DFT results

r²SCAN predicts that Li1 O4 Si1 Y1 (Cc, no. 9) has a net magnetic moment μ of 0.00 μ_B/atom. r²SCAN predicts that MnRuF6 (R-3) has a net magnetic moment μ of 0.38 μ_B/atom. r2SCAN+rVV10 gives the cesium nickel tin chloride Cs$_{2}$NiSnCl$_{6}$ (R-3m, no. 166) a net magnetic moment μ of 0.00 μ_B/atom. r2SCAN+U gives SrCoTc2O6 (R3, rhombohedral) a net magnetic moment μ of 0.30 μ_B/atom.